Simulation summary

[mBEEF] Ta3Nb (Cmcm): D(E) averaged from about 0.2 eV below to about 0.2 eV above EF = 1.349 states/eV per atom
[MACE-MPA-0 (machine-learned potential)] hexagonal CsZrI3 (P63/mmc): lowest zone-centre optic mode frequency (negative when imaginary) = -33.12 1/cm
[PBEsol] tetragonal CoAuSn (I4/mmm), external pressure of 6 GPa: D(E) averaged from about 0.2 eV below to about 0.2 eV above EF = 0.798 states/eV per atom
[MACE-MPA-0 (machine-learned potential)] tetragonal Ba2LaSbO6 (P4/mmm): single-crystal elastic constant C44 = 34.00 GPa, Voigt-Reuss-Hill Poisson ratio ν_VRH = 0.285, polycrystalline longitudinal sound velocity = 5.256 km/s, speed of sound (shear waves, polycrystal) = 2.881 km/s, elastic-constant Debye temperature TD = 370.9 K